Simulation summary

## Al5N2P2Sb (R3m), on the lattice of Ga5N2P2Sb
HSE06 results
calculated Eg: 0.0 eV

## Y2Ga2AlBAs6 (#5)
PBEsol results
E_f: -0.3 eV per atom

## Zr2TiAu (#123), on the lattice of Zr2TiCu
HSE06 results
N(E) within ~0.2 eV of EF: 0.632 states/eV per atom

## Rh2ZnIn (P4/mmm)
AM05 results
min. optical phonon freq. at Γ (imag. as negative): 126.1 cm^-1

## AgGaO2 (I-42d)
PBEsol results
E_f: -1.2 eV per atom

## NiAl2 (#63)
r2SCAN results
electron-phonon interaction constant lambda: 0.318
300 K electron mean free path: 9.296 nm

## BeZn2Te3 (#44)
PBEsol results
remark: without LO-TO splitting
highest optical phonon frequency at Γ: 452 cm^-1

## CaEuPdPtGe6 (Amm2)
HSEsol results
N(E) within ~0.4 eV of EF: 0.281 states/eV per atom
spin polarisation near the Fermi level: 2.02 %
largest atomic spin magnetic moment: 6.942 μ_B
mixing energy relative to Eu2PdPtGe6 and Ca2PdPtGe6 in the Amm2 structure: 0.218 meV/atom

## Mg4InGaBi2N8 (#6)
PBEsol results
average electron effective mass: 0.08 m₀

## Zr3Sc2Zn (P4/mmm)
PET-OMAD-S (machine-learned potential) results
isotropic shear modulus μ (Hill approximation): 32.13 GPa
Young's modulus (Voigt–Reuss–Hill average): 84.06 GPa
stiffness matrix element C11: 113.6 GPa
stiffness matrix element C12: 41.77 GPa
stiffness matrix element C13: 62.06 GPa
stiffness matrix element C33: 98.97 GPa

## ScAlBi2O6 (#8)
LDA results
E_f: -2.4 eV per atom

## BaPdTe (#216)
PET-OMat-S (machine-learned potential) results
cell volume per atom: 31 Å³ per atom